Calculated properties

Si host + 3 Ag + 1 H (config. 278509) by our DFT code (PBEsol) → energy from the start -0.31 eV
Zn2Rh3Ge (P4/nmm) by r2SCAN → density 10.60 g/cm³, energy above competing phases 14 meV/atom, cohesive energy 4.40 eV/atom, states at Fermi level 0.21 per eV per atom
SnTlCsCl6 (F-43m) by HSE06 → calculated band gap 3.82 eV
Tl2Ba2Pb3F12 (C2/m) by r2SCAN → energy above competing phases 24 meV/atom
1:1:1 Cl/F/H-terminated diamond (111) surface (ε = +2%) by our DFT code (r²SCAN) → ionisation potential 6.25 eV, electron affinity 2.00 eV
MgAs2O6 (P-31m) by r2SCAN → volume 10.0 Å³/atom
Pb2Y2Cs (I4/mmm) by PBE → density 5.88 g/cm³, energy above competing phases 308 meV/atom, cohesive energy 3.15 eV/atom, states at Fermi level 0.98 per eV per atom
LaSrBrF4 (R3m) by r²SCAN+D3 → calculated least direct gap 5.08 eV
La-first Y3Si5/Si interface with 3/3 Ga in plane 1 and a doping concentration of 3 × 10²⁰ cm⁻³ by VASP (PBE) → electron barrier 0.287 eV, Fermi level's depth in the slab's own bands 0.00 eV, log10 of the n-type contact resistivity -9.14 Ω cm², log10 of the p-type contact resistivity -8.85 Ω cm²
Cu12La5Ba2 (P6/mmm) by r2SCAN → density 6.37 g/cm³, energy above competing phases 8 meV/atom, cohesive energy 3.87 eV/atom, states at Fermi level 0.70 per eV per atom
ScCsF3(10-11) surface (R-3m), alternate slab termination by r²SCAN+rVV10 (remark: may be polar) → surface energy 0.38 J/m2
InP: the InP(110) surface with 2 O and 2 H added, and 3 In removed, structure 8d0389 by r2SCAN → energy from the start -0.26 eV
AuThTe (P4/nmm), (001) surface by r²SCAN+rVV10 → surface energy 0.58 J/m2
HfO2: monoclinic HfO2 with 1 C and 1 F added, and 3 O removed, in charge state −1, structure 2957b6 by our DFT code (PBEsol) → energy from the start -0.64 eV
CeNiSn (Pnma) by the free ion's multiplets → free f ion's effective moment at 300 K 2.6 μB
crystal of GaAs grown at anion share 0.6 and a temperature of 900 °C, with magnesium doping of 10^18.3 per cm³ by our DFT code (r²SCAN) → log10 of the holes per cm³ 18.30, acceptor level 0.0208 eV, log10 of the compensating charge per cm³ 13.52, supersaturation -0.622 eV
half-Heusler RhHfSb by r²SCAN+D4 → volume 20.4 Å³/atom
Rh epilayer grown at 0.5 monolayers/s on a (100)-oriented Rh substrate at 600 K by VASP (PBE) → terrace barrier 0.800 eV, descent barrier 1.03 eV, log10 of the islands per cm² 12.41, seed left bare at 1 ML 29.4 %, atoms swapped into the seed 0.0 %
scheelite-type WBaO4 by r2SCAN → electron self-trapping energy 1.01 eV, depth of the self-trapped electron's level 2.49 eV, depth of the level of an electron self-trapped on W 2.49 eV
KLaO2 (R-3m) by HSE06 → calculated band gap 5.23 eV
HfGeS (P4/nmm) by r2SCAN → formation energy -1.18 eV/atom
SnGeO3 (P21/c) by HSE06+D3 → calculated band gap 2.14 eV
Np3Ge5Si2 (Cmmm) by r2SCAN → density 9.33 g/cm³, energy above competing phases 53 meV/atom, cohesive energy 4.60 eV/atom, states at Fermi level 0.45 per eV per atom
Al3Pd2La(0001) surface (P6/mmm) by RPBE → energy of CH4's fragments side by side in RPBE 1.02 eV